DFT results

HSE06@PBE predicts that monoclinic ZnHgS2 in No. 8 ((001) biaxial strain, ε = +1.6%) has a calculated E_gap of 1.45 eV.